r2SCAN+rVV10 gives CoTe2 (2L) an interlayer normal stiffness of 108 GPa/nm, an in-plane interlayer spring constant per unit area (k∥) of 25.0 GPa/nm and a vertical distance between the layers' facing surface atoms of 2.91 angstrom.
r2SCAN+rVV10 with HSE06 band edges gives MAX-phase Ti2AlN(0001) deposited on δ-ZnCl2(110) (remark: this method failed a lab check: a barrier's change between two metals on one substrate) an n-type Schottky barrier of 1.35 eV and a p-type Schottky barrier of 4.21 eV.
r²SCAN gives NaCuSi3S7 (P3_1) a theoretical density of 2.56 g/cm3, a decomposition energy (negative if stable) of 89 meV per atom and an E_coh of 4.04 eV/atom.
r2SCAN+rVV10 with HSE06 band edges predicts that cubic sodium chloride (100) on tetragonal Rb2HgO2(001) has a ΔEv (NaCl relative to Rb2HgO2) of -2.73 eV and a ΔEc (NaCl relative to Rb2HgO2) of 0.559 eV.